crystal, symmetry, system, method, remark, work function φ [eV]
Ga2 La1 Y1, #123, "(110) face, 10.2 Å thick film", HSE06 hybrid DFT, -, 3.09
Fe1 Pd1 Sb4, #14, "(001) face, 6.4 Å thick film", DFT (PBEsol), -, 4.43
La6 S2 Se1 Te3, #12, "(010) face, 12.9 Å thick film", DFT (PBEsol), -, 2.57
Mn2CoO6, -, "neutral Co-on-Mn antisite in a sheet, 27-atom cell", DFT (PBEsol), not the ground state; doubtful, 7.59
Al2 Co1 Ti1, #166, "(112̄0) face, 5.5 Å thick film", r²SCAN+rVV10, -, 3.91
Ag1 Pd1 Sr2, #225, "(110) face, 5.3 Å thick film", HSE06 hybrid DFT, doubtful, 2.32
Ca1 Mn2 N1 P1, #63, "(100) face, 7.1 Å thick film", BEEF-vdW, doubtful, 3.87
Pt4 Sc5 Sn1, #123, "(101) face, 12.8 Å thick film", DFT (PBEsol), -, 4.01
CaYZn4, Immm, "(100) surface, 8.8 Å film", HSE06 hybrid DFT, -, 3.63
Nb1 Rh1, -, "slab model of the (101) surface, ~11 Å thick, outermost Nb replaced by Ta", DFT (PBEsol), -, 4.56
Ag1 O6 V2, #2, "(100) face, 6.9 Å thick film", DFT (PBEsol), -, 6.57
Ag1 Gd2 Zn1, #123, "(110) face, 7.6 Å thick film", BEEF-vdW, -, 3.44